With r2SCAN, we obtain for Mo2ZnO7 (P21) a static dielectric constant of 8. With r2SCAN+rVV10 and HSE06, we obtain for C14H14CoN2O8 (P-1) a static dielectric constant of 5. With r2SCAN, we obtain for LaYS3 (P21/m) a static dielectric constant of 19. With r2SCAN and r2SCAN+rVV10, we obtain for Ga4CdSb4Se (R3m) a static dielectric constant of 15. With r2SCAN+U and PBEsol+U, we obtain for CrSrP2O7 (P21/c) a static dielectric constant of 7. With r2SCAN and r2SCAN+rVV10, we obtain for C10H8ClCuN2S (P-1) a static dielectric constant of 4. With r2SCAN, we obtain for InGaSnO5 (P2/m) a static dielectric constant of 10. Calculations on GeVO4 (Cmmm) with PBEsol+U yield a static dielectric constant of 43. With r2SCAN+U and HSE06, we obtain for TiScLa2O6 (P21/c) a static dielectric constant of 26. Calculations on Al2InSb3 (Cc) with r2SCAN and r2SCAN+rVV10 yield a static dielectric constant of 13. With r2SCAN and r2SCAN+rVV10, we obtain for Mg3BiSb (P-1) a static dielectric constant of 14. With r2SCAN, we obtain for Ag2GeSiS4 (Pmn21) a static dielectric constant of 22. Calculations on Hf2BaO5 (C2/m) with r2SCAN yield a static dielectric constant of 27. Calculations on V2Mg2SrO8 (I41cd) with r2SCAN yield a static dielectric constant of 12. Calculations on RuLuCa2O6 (P21/c) with r2SCAN and HSE06 yield a static dielectric constant of 22. With r2SCAN and r2SCAN+rVV10, we obtain for La6MgGe2Se14 (P3) a static dielectric constant of 16.